dielectric-dependent r²SCAN hybrid on r²SCAN geometries gives P substituting for C at the Si-core vacancy-type Frank partial dislocation in SiC (space group P6_3mc, No. 186) (4H, 1/4[0001] Burgers vector, ⟨11-20⟩ line, (0001) fault, lowest core configuration found, one defect per 12.3 Å of dislocation line) (remark: the same calculation in r2SCAN missed its lab check in Si) a binding energy to the dislocation (positive if they attract, charge +1) of 2.24 eV.

HSE06 on r²SCAN geometries predicts that C_Ga at the As core of the perfect 60° dislocation in GaAs (space group F-43m, No. 216) (Burgers vector 1/2⟨110⟩, line along ⟨110⟩, glide plane (111), core structure: glide set, with a 5/7 ring and a single period, one defect per 16.0 Å of line) (remark: the same calculation in r2SCAN missed its lab check in Si; includes the potential of a charged line, which depends on the cell) has a binding energy to the dislocation (positive if they attract, charge +1) of 1.40 eV.

HSE06 on r²SCAN geometries predicts that substitutional Mn on the Si site at the 90° Shockley partial dislocation in Si (space group Fd-3m, No. 227) (Burgers vector 1/6⟨112⟩, line along ⟨110⟩, glide plane (111), core structure: glide set, with the double-period reconstruction, one defect per 15.4 Å of line) (remark: the same calculation in r2SCAN missed its lab check) has a binding energy to the dislocation (positive if they attract, Fermi level 0.09 eV above the valence band) of 0.90 eV and a binding energy to the dislocation (positive if they attract, Fermi level 0.97 eV above the valence band) of 1.25 eV.

HSE06 on r²SCAN geometries gives substitutional Te on the P site at the P-core 90° Shockley partial in InP (space group F-43m, No. 216) (Burgers vector 1/6⟨112⟩, line along ⟨110⟩, glide plane (111), core structure: glide set, with the double-period reconstruction, one defect per 16.7 Å of line) (remark: the same calculation in r2SCAN missed its lab check in Si; only the best place tried, as it's hardly bound or is repelled; includes the potential of a charged line, which depends on the cell) a binding energy to the dislocation (positive if they attract, charge +1) of -0.01 eV.